Computed values

CuGdPb in P63mc, no. 186 was studied in r²SCAN, where its volume dependence of the magnetic moment, ∂ln m/∂ln V equals 0.01 and its bulk modulus B equals 73.8 GPa.
CrCuMnS4 in Imma, no. 74 was studied in r²SCAN, where its volume dependence of the magnetic moment, ∂ln m/∂ln V equals 0.89 and its bulk modulus B equals 93.0 GPa.
CeIrAl in Pnma was studied in r²SCAN, where its volume dependence of the magnetic moment, ∂ln m/∂ln V equals 5.92 and its bulk modulus B equals 118 GPa.
Fe2Pd8Zn in C2/m was studied in r²SCAN, where its volume dependence of the magnetic moment, ∂ln m/∂ln V equals 0.16 and its bulk modulus B equals 172 GPa.
Within r²SCAN, FeNb4Ta5 in P4/mmm, no. 123 is found to have a volume dependence of the magnetic moment, ∂ln m/∂ln V of 2.61 and a bulk modulus B of 187 GPa.
Within r2SCAN+rVV10, Y2FeB in R3m is found to have a volume dependence of the magnetic moment, ∂ln m/∂ln V of 1.61 and a bulk modulus B of 59.9 GPa.
Co2Sn7Sr3 in Cmmm, no. 65 was studied in r²SCAN, where its volume dependence of the magnetic moment, ∂ln m/∂ln V equals 3.35 and its bulk modulus B equals 54.6 GPa.
Ga4NiPt3Y2 in P-4m2, no. 115 was studied in r²SCAN, where its volume dependence of the magnetic moment, ∂ln m/∂ln V equals 5.08 and its bulk modulus B equals 132 GPa.
CoGe2Tb2 in C2/m, no. 12 was studied in r²SCAN (remark: 4f moments left out), where its volume dependence of the magnetic moment, ∂ln m/∂ln V equals 3.32 and its bulk modulus B equals 88.9 GPa.
Hf3NiS6 in R-3, no. 148 was studied in r²SCAN, where its volume dependence of the magnetic moment, ∂ln m/∂ln V equals 2.28 and its bulk modulus B equals 70.0 GPa.
LaPdRhSbSn in P4/nmm, no. 129 was studied in r²SCAN, where its volume dependence of the magnetic moment, ∂ln m/∂ln V equals 2.66 and its bulk modulus B equals 107 GPa.
Within r²SCAN, CCrMoSi2Y2 in Cm, no. 8 is found to have a volume dependence of the magnetic moment, ∂ln m/∂ln V of 6.08 and a bulk modulus B of 124 GPa.
EuGaSn in P63/mmc was studied in r²SCAN, where its volume dependence of the magnetic moment, ∂ln m/∂ln V equals 0.03 and its bulk modulus B equals 43.7 GPa.
CoFe8Y3 in R-3m, no. 166 was studied in r²SCAN, where its volume dependence of the magnetic moment, ∂ln m/∂ln V equals 0.71 and its bulk modulus B equals 111 GPa.
CrIr5Ru2 in Fmm2, no. 42 was studied in r²SCAN, where its volume dependence of the magnetic moment, ∂ln m/∂ln V equals 2.51 and its bulk modulus B equals 328 GPa.
Within r²SCAN, Pr2Ni7 in R-3m (remark: 4f moments left out) is found to have a volume dependence of the magnetic moment, ∂ln m/∂ln V of 2.28 and a bulk modulus B of 136 GPa.
Au4MnSn in P4/mmm, no. 123 was studied in r²SCAN, where its volume dependence of the magnetic moment, ∂ln m/∂ln V equals 0.21 and its bulk modulus B equals 112 GPa.
Within r²SCAN, AuMo2V3 in P4/mmm, no. 123 is found to have a volume dependence of the magnetic moment, ∂ln m/∂ln V of 2.78 and a bulk modulus B of 196 GPa.
CuPd6V2 in Fmmm, no. 69 was studied in r²SCAN, where its volume dependence of the magnetic moment, ∂ln m/∂ln V equals 1.32 and its bulk modulus B equals 177 GPa.
Within r²SCAN, LaMnOTe2 in C2/m, no. 12 is found to have a volume dependence of the magnetic moment, ∂ln m/∂ln V of 0.43 and a bulk modulus B of 52.0 GPa.
AgSc2Sn in Fm-3m, no. 225 was studied in r²SCAN, where its volume dependence of the magnetic moment, ∂ln m/∂ln V equals 1.17 and its bulk modulus B equals 81.3 GPa.
Within r2SCAN+U, Ni4O6Zn in Cmcm, no. 63 is found to have a volume dependence of the magnetic moment, ∂ln m/∂ln V of 0.35 and a bulk modulus B of 192 GPa.
Y2CoC4 in Ibam was studied in r²SCAN, where its volume dependence of the magnetic moment, ∂ln m/∂ln V equals 2.10 and its bulk modulus B equals 144 GPa.
FeGaIrTa in F-43m, no. 216 was studied in r²SCAN, where its volume dependence of the magnetic moment, ∂ln m/∂ln V equals 1.96 and its bulk modulus B equals 223 GPa.